First-principles data

We ran optB88-vdW on a neutral missing nitrogen atom (VN) in LiSr4B3N6 (Im-3m, cubic) (28-atom host supercell, chemical potentials taken from the elemental phases) (remark: doubtful: it includes the strain energy of another functional's geometry) and found that its defect formation energy is 4.1 eV.
When a neutral copper-on-gold antisite (CuAu) (site 2 of 7) in Au14CuGe (Amm2, orthorhombic) (32-atom host supercell, chemical potentials taken from the elemental phases) is calculated with OFR2 (remark: doubtful: it includes the strain energy of another functional's geometry), the defect formation energy is 0.2 eV.
When a neutral titanium-on-molybdenum antisite (TiMo) (8-fold site) in TiTaMo2 (P4mm, tetragonal) (32-atom host supercell, chemical potentials taken from the elemental phases) is calculated with PBEsol, the defect formation energy is 0.2 eV.
We ran PET-OMAD-S (machine-learned potential) on a neutral missing cadmium atom (VCd) (site 5 of 7) in Cd7SnS2Se6 (P1, triclinic) (32-atom host supercell, chemical potentials taken from the elemental phases) and found that its defect formation energy is 1.3 eV.
We ran MACE-MPA-0 (machine-learned potential) on a neutral aluminum-on-phosphorus antisite (AlP) (site 2 of 2) in ordered AlP0.6Sb0.4 (Imm2, orthorhombic) (50-atom host supercell, chemical potentials taken from the elemental phases) and found that its defect formation energy is 2.6 eV.
When a neutral missing oxygen atom (VO) (site 3 of 8) in ordered Mg0.375Zn0.625O (Pm, monoclinic) (32-atom host supercell, chemical potentials taken from the elemental phases) is calculated with r2SCAN, the defect formation energy is 5.9 eV.
When a neutral P-on-Ti antisite in Ti4P3 (I-43d) (28-atom cell, P-rich) is calculated with PBEsol, the defect formation energy is 0.6 eV.
When a neutral missing cadmium atom (VCd) in Ca5Cu2Cd (I4/mcm, tetragonal) (32-atom host supercell, chemical potentials taken from the elemental phases) is calculated with PBEsol, the defect formation energy is 1.3 eV.
We ran HSE06 on a neutral zinc-on-cobalt antisite (ZnCo) in Co2ZnSn4 (R-3m, rhombohedral) (28-atom host supercell, chemical potentials taken from the elemental phases) (remark: doubtful: it includes the strain energy of another functional's geometry) and found that its defect formation energy is 0.0 eV.
When a neutral missing nitrogen atom (VN) (site 1 of 3) in Ga6N3P2As (Pm, monoclinic) (24-atom host supercell, chemical potentials taken from the elemental phases) is calculated with PBEsol, the defect formation energy is 2.1 eV.
When a neutral missing niobium atom (VNb) (site 4 of 4) in Nb4WSe10 (Cm, monoclinic) (45-atom host supercell, chemical potentials taken from the elemental phases) is calculated with rVV10 (remark: doubtful: it relaxed to a cell whose proportions differ from the given one's by over 8%), the defect formation energy is 4.1 eV.
We ran r2SCAN on a neutral missing cobalt atom (VCo) in RhCoP (P4/nmm, tetragonal) (24-atom host supercell, chemical potentials taken from the elemental phases) and found that its defect formation energy is 0.6 eV.
We ran WC on a neutral missing fluorine atom (VF) in SrPdF6 (R-3, rhombohedral) (32-atom host supercell, chemical potentials taken from the elemental phases) (remark: doubtful: it includes the strain energy of another functional's geometry) and found that its defect formation energy is 2.6 eV.
We ran PBEsol on a neutral missing lanthanum atom (VLa) in La2Ir4GeAs3 (P-4m2, tetragonal) (30-atom host supercell, chemical potentials taken from the elemental phases) and found that its defect formation energy is 4.8 eV.
We ran r2SCAN on a neutral missing cadmium atom (VCd) (site 1 of 7) in Cd7HgSe7Te (Cm, monoclinic) (32-atom host supercell, chemical potentials taken from the elemental phases) and found that its defect formation energy is 3.3 eV.
We ran SevenNet-l3i5 (machine-learned potential) on neutral interstitial lithium (Li_i) in Ga7P4AsSb2 (Cm, monoclinic) (28-atom host supercell, chemical potentials taken from the elemental phases) and found that its defect formation energy is -0.4 eV.
We ran SevenNet-0 (machine-learned potential) on a neutral molybdenum-on-cobalt antisite (MoCo) (next to 6 Co, 1 Mo, 2 Ni and 3 Ti) in Ti2MoCo6Ni3 (R3m, rhombohedral) (36-atom host supercell, chemical potentials taken from the elemental phases) and found that its defect formation energy is 0.4 eV.
When a neutral In-on-Pd antisite in HfPdIn2 (P4/mmm) (32-atom cell, from the pure elements) is calculated with r²SCAN+SOC (remark: doubtful: it includes the strain energy of another functional's geometry), the defect formation energy is 2.2 eV.
We ran HSE06 on a neutral P vacancy (site 1 of 2) in In3N2P (R3) (24-atom cell, from the pure elements) (remark: doubtful: it includes the strain energy of another functional's geometry) and found that its defect formation energy is 1.9 eV.
When a neutral missing platinum atom (VPt) (site 2 of 3) in Mg2Pt5Sb (Pbam, orthorhombic) (32-atom host supercell, chemical potentials taken from the elemental phases) is calculated with LDA (remark: doubtful: it includes the strain energy of another functional's geometry), the defect formation energy is 1.3 eV.
We ran MACE-MPA-0+D3(BJ) (machine-learned potential) on a neutral gallium interstitial (Ga_i) in ordered Ga0.5Al0.5Sb (C222, orthorhombic) (24-atom host supercell, chemical potentials taken from the elemental phases) and found that its defect formation energy is 1.1 eV.
When a neutral missing sulfur atom (VS) in ordered SnS0.5Se1.5 (Pmn21, orthorhombic) (24-atom host supercell, chemical potentials taken from the elemental phases) is calculated with rev-vdW-DF2, the defect formation energy is 1.4 eV.
When a neutral missing scandium atom (VSc) in Sc3O (P6322, hexagonal) (in the oxygen-rich limit, using a cell of 24 atoms) is calculated with HSE06 (remark: doubtful: it includes the strain energy of another functional's geometry), the defect formation energy is 0.0 eV.
When a neutral gallium interstitial (Ga_i) in In3GaPSb3 (R3m, rhombohedral) (32-atom host supercell, chemical potentials taken from the elemental phases) is calculated with r²SCAN+SOC (remark: doubtful: it includes the strain energy of another functional's geometry), the defect formation energy is 1.8 eV.
When a neutral missing selenium atom (VSe) (site 2 of 2) in Cu5AsSe6 (C2/m, monoclinic) (36-atom host supercell, chemical potentials taken from the elemental phases) is calculated with PBEsol, the defect formation energy is 1.2 eV.
When neutral interstitial hydrogen (H_i) in In4GaAlAs6 (Pm, monoclinic) (24-atom host supercell, chemical potentials taken from the elemental phases) is calculated with OFR2 (remark: doubtful: it includes the strain energy of another functional's geometry), the defect formation energy is 1.3 eV.
When a neutral missing indium atom (VIn) (site 2 of 4) in In2GaAlP4 (Pm, monoclinic) (32-atom host supercell, chemical potentials taken from the elemental phases) is calculated with HSE06 (remark: doubtful: it includes the strain energy of another functional's geometry), the defect formation energy is 5.0 eV.
When a neutral missing fluorine atom (VF) in CaH2F4 (Fddd, orthorhombic) (28-atom host supercell, chemical potentials taken from the elemental phases) is calculated with LDA (remark: doubtful: it includes the strain energy of another functional's geometry), the defect formation energy is 6.9 eV.
When a neutral germanium interstitial (Ge_i) in Zr5TaGe4 (P4/m, tetragonal) (30-atom host supercell, chemical potentials taken from the elemental phases) is calculated with HSE06 (remark: doubtful: it includes the strain energy of another functional's geometry), the defect formation energy is 0.1 eV.
We ran r²SCAN+D3(BJ) on a neutral missing niobium atom (VNb) in Ti2NbZn (P4/mmm, tetragonal) (32-atom host supercell, chemical potentials taken from the elemental phases) and found that its defect formation energy is 2.2 eV.
We ran MACE-MPA-0 (machine-learned potential) on a neutral missing indium atom (VIn) (site 1 of 5) in In5AlN5As (P1, triclinic) (24-atom host supercell, chemical potentials taken from the elemental phases) and found that its defect formation energy is 1.2 eV.
We ran MACE-MPA-0 (machine-learned potential) on a neutral missing arsenic atom (VAs) in Ca6NiAs2 (P-62m, hexagonal) (27-atom host supercell, chemical potentials taken from the elemental phases) and found that its defect formation energy is 3.5 eV.